{"formula": "monoclinic SiSSe", "sg": "#14", "case": "2D slab, 2 layers", "xc": "rVV10", "electron affinity χ [eV]": 3.6}
{"formula": "CoAg", "sg": "R-3m", "case": "Mn substituting for Co, 1 in 16", "xc": "GGA-PBEsol", "energy of substitution [eV]": -0.4}
{"formula": "WGe2", "sg": "I4/mmm", "case": "(101) surface, 9.2 Å film", "xc": "GGA-PBEsol", "surface energy per unit area [J/m²]": 1.7}
{"formula": "CdI2-type SiS2", "case": "Br_S center, 1 in 36", "xc": "r²SCAN+rVV10", "energy of substitution [eV]": 0.7}
{"formula": "tetragonal Cs4Sn3PbBr12", "sg": "#87", "xc": "MACE-MPA-0 (machine-learned potential)", "enthalpy of formation [eV per atom]": -1.4}
{"formula": "triclinic NaAgCl6", "sg": "#2", "case": "neutral Va_Cl center (3-fold site), 32-atom cell, from the pure elements", "xc": "DFT-LDA", "remark": "doubtful: it includes the strain energy of another functional's geometry", "E_form [eV]": 1.5}
{"formula": "monoclinic Zr3MoRu2Si3", "sg": "#8", "case": "Hf_Zr center (site 1 of 2), 1 in 9", "xc": "WC", "density of states within about 0.4 eV of the Fermi energy [states/eV per atom]": 0.388}
{"formula": "monoclinic LiCrGe2O6", "sg": "#15", "xc": "HSE12", "calculated band-gap energy [eV]": 5.4}
{"formula": "CsAsF4", "sg": "C2", "case": "(100) surface, 19.0 Å film", "xc": "BLYP", "IP [eV]": 6.7}
{"formula": "IrRh4", "sg": "R-3m", "xc": "PET-OMAD-S (machine-learned potential)", "volume [A^3/atom]": 14}
{"formula": "Ti2ZrMoC4", "sg": "R3m", "case": "(11-20) surface, 6.2 Å film", "xc": "r²SCAN+D3(BJ)", "density of states within about 0.2 eV of the Fermi energy [states/eV per atom]": 0.383}
{"formula": "cubic ordered Sr0.75Ca0.25O", "sg": "#221", "case": "F_O center (next to 6 Sr), 1 in 16", "xc": "HSE06 hybrid DFT", "calculated largest spacing between adjacent energy levels near the Fermi level [eV]": 4.809, "calculated HOMO-LUMO energy gap ΔE_HL [eV]": 0.000}